When NaAg2AuCl8 (P2/m) is calculated with r2SCAN+rVV10, the Ag-site μ_spin magnitude (incl. SOC) is 0.36 μ_B.
When SrAsO3 (Cm) is calculated with HSE, the calculated direct gap E_g^dir is 4.97 eV and the bandgap calculated with spin–orbit coupling (SOC) is 4.45 eV.
We ran r²SCAN on La2NbPt3Ge4 (P-4m2) and found that its number of electrons in occupied 5d states per La atom is 2.1, its occupied La 5d band centre relative to E_F is -2.86 eV, its number of electrons in occupied 4f states per La atom is 0.2, its occupied La 4f band centre relative to E_F is -1.97 eV, its number of electrons in occupied 4d states per Nb atom is 4.3 and its occupied Nb 4d band centre relative to E_F is -2.16 eV.
We ran r2SCAN+rVV10 on LiPb2BiO4 (Pmmn) and found that its calculated spin-orbit-corrected direct band-gap energy is 2.12 eV.
When LiLa2NpS6 (P21/c) is calculated with r²SCAN, the shortest Np–S distance is 2.56 Å, the shortest Li–S distance is 2.57 Å and the shortest La–S distance is 2.90 Å.
We ran r²SCAN on Sr6RhAg intermetallic (P-31c) and found that its plasma energy is 1.65 eV, its root-mean-square Fermi velocity is 2.48 ×10⁵ m/s, its bulk resistivity × electron mean free path is 49.6 ×10⁻¹⁶ Ω m², its ħω_p,min is 1.51 eV, its largest principal value of ω_p is 1.91 eV and its ρ × λ (best axis) is 38.3 ×10⁻¹⁶ Ω m².
When C13H11CuNO4 (Cc) is calculated with r2SCAN+rVV10 shifted to the HSE06 gap, the direct absorption edge (α = 1 μm⁻¹) is 3.26 eV, the calculated E_onset − E_g is 0.18 eV, the direct absorption edge (α = 10 μm⁻¹) is 3.60 eV, the linear absorption coefficient (direct transitions, 589 nm) is 0.00 per μm and the ideal PCE at 0.5 μm absorber thickness (direct transitions only) is 2.0 %.
When Sc4RuIn (C2/c) is calculated with r²SCAN, the electronic density of states at the Fermi level N(E_F) is 0.97 per eV per atom.
When Rb2EuBr5 (Pnma) is calculated with r2SCAN+rVV10, the ΔE_f is -1.98 eV atom⁻¹.
When Cs2TcOF5 (I4mm) is calculated with r2SCAN shifted to the HSE06 gap, the calculated E_onset − E_g is 0.13 eV, the direct absorption edge (α = 10 μm⁻¹) is 5.59 eV, the linear absorption coefficient (direct transitions, 589 nm) is 0.00 per μm and the ideal PCE at 0.5 μm absorber thickness (direct transitions only) is 4.2 %.
When thallium bismuth cadmium bromide (TlBiCdBr6) (P-31c) is calculated with r2SCAN+rVV10, the energy above the ground-state hull is 33 meV/atom, the energy of cohesion is 2.59 eV atom⁻¹, the density is 5.26 g/cm^3 and the DFT+SOC formation energy is -0.845 eV atom⁻¹.
When hafnium copper germanide (HfCuGe) (I4/mmm) is calculated with r²SCAN, the interband ε_2 at 3 eV is 13 and the interband ε_2 at 5 eV is 9.6.
We ran r2SCAN+rVV10 on FrH (Pm-3m) and found that its shortest Fr–H distance is 3.36 Å.
We ran r2SCAN+rVV10 on (H3O)2GeF6·2H2O (P21/c) and found that its c-axis hole effective mass is 2.8 m₀ and its m*_h,b is 10 m₀.
When silver uranium tungsten oxide (Ag2UW2O10) (Pnma) is calculated with r2SCAN with spin–orbit coupling, the energy separation of the spin-split valence bands is 0.00 meV, the valence-band linear Rashba/Dresselhaus spin-splitting coefficient is 0.00 eV Å, the spin splitting of the conduction band is 0.00 meV and the conduction-band spin-splitting coefficient α is 0.00 eV Å.
We ran HSE on IrOCl3 (P42/mnm) and found that its calculated direct gap E_g^dir is 0.98 eV.